Simulation summary

hexagonal SnSiO4 [P6_3], (0001)-plane biaxial strain: -2%; PBE; elastic strain energy 2.817 meV/atom; mean in-plane normal stress in the tension-positive convention -1.047 GPa
trigonal Mo4S4Se3Te [P3m1]; GFN1-xTB (tight binding) (remark: doubtful: it relaxed to a cell whose proportions differ from the given one's by over 8%); volume per atom 18.8 Å³/atom
β-Ge3N4 [P6_3/m], (0001)-plane biaxial strain: +0.5%; PBE; cell parameter a 8.198 Å; cell parameter along the c axis 3.117 Å; mass per unit volume 5.015 g/cm³; nearest-neighbor distance averaged over all atoms 1.865 Å; shortest Ge–neighbor distance in the first coordination shell 1.865 Å; distance from Ge to its farthest first-shell neighbor 1.877 Å; vs experimental value: unstrained Ge3N4 (hexagonal): density 5.25 g/cm³ (powder, 298 K); unstrained Ge3N4 (β, P63/m): a = 8.038, c = 3.074 Å
Zr7Nb2 [P-6m2]; PET-MAD-S 1.6 (machine-learned potential); frequency of the lowest Γ-point optical mode (negative values denote imaginary frequencies) 55.36 cm⁻¹